First-principles data

AM05 gives AlTaC2 [P3m1] (remark: doubtful: it includes the strain energy of another functional's geometry) an E_form of 0.12 eV per atom.
PBE predicts that GeHf2NbO8 [Pmm2] (remark: doubtful: it includes the strain energy of another functional's geometry) has an E_form of -2.67 eV per atom.
PBEsol predicts that BaO6SrZr2 [P4/mmm] has an E_form of -3.37 eV per atom.
LDA predicts that Al3AsNP [P3m1] has an E_form of -0.61 eV per atom.
PBE+D3(BJ) gives BiSbSeTe2 [C2/m] (C2/m order with 67% unlike pairs) an E_form of -0.24 eV per atom.
PBE gives La6Fe6As12P5 [Fmm2] an E_form of -0.62 eV per atom.
r2SCAN+rVV10 gives Mo3Se8Ti [P-6m2] an E_form of -0.85 eV per atom.
PBE gives Hf3MoN2 [Amm2] an E_form of -1.00 eV per atom.
PBEsol predicts that GaLuO3 [C2/m] has an E_form of -2.79 eV per atom.
PBE predicts that CaO7Zn6 [Imm2] has an E_form of -1.61 eV per atom.
LDA gives AlGaInSb3 [Imm2] an E_form of -0.14 eV per atom.
PET-OMat-S (machine-learned potential) predicts that GeSi3Sn [Cm] has an E_form of 0.09 eV per atom.
PBE predicts that MoPt5 [Cm] (remark: doubtful: it includes the strain energy of another functional's geometry) has an E_form of -0.11 eV per atom.
PBE gives MoRu [Pm-3m] an E_form of 0.34 eV per atom.
SevenNet-0 (machine-learned potential) gives C6Si5Sn [P3m1] an E_form of -0.01 eV per atom.
vdW-DF gives NW [P63mc] an E_form of -0.28 eV per atom. Measurements on NW (δ, WC-type, P-6m2) find a formation enthalpy of -24.5 kJ/mol (298 K).